Formula	Space group	Case	Method	Remark	Highest optical phonon frequency at Γ [1/cm]
SnSr2Se3	No. 164	-	vdW-DF-cx	without LO-TO splitting	183
GaAl2Zr	No. 123	-	PET-OMAD-S (machine-learned potential)	without LO-TO splitting	309
AuNiTe	No. 216	-	WC	without LO-TO splitting	183
Al3Ga3TeSe2S3	No. 157	(0001) in-plane biaxial strain of +2%, no out-of-plane cell relaxation	PET-OMat-S+D3(BJ) (machine-learned potential)	without LO-TO splitting	404
SnPb5S2Te4	Cm	-	PBEsol	without LO-TO splitting	170
Al4GaP3As2	No. 160	-	MACE-MPA-0 (machine-learned potential)	without LO-TO splitting	432
CaBa3O4	No. 65	-	r²SCAN+D3(BJ)	without LO-TO splitting	447
CuCoHf2Ge2	No. 156	-	MACE-MPA-0 (machine-learned potential)	without LO-TO splitting	247
TiZnLu2O6	No. 148	with the lattice vectors of La2ZnTiO6	r²SCAN+D3(BJ)-ATM	without LO-TO splitting	670
Cd3HgS4	R3m	-	AM05	without LO-TO splitting	308
ZnNaRbS2	No. 15	-	r2SCAN	without LO-TO splitting	327
PbSc	No. 63	-	r2SCAN	without LO-TO splitting	202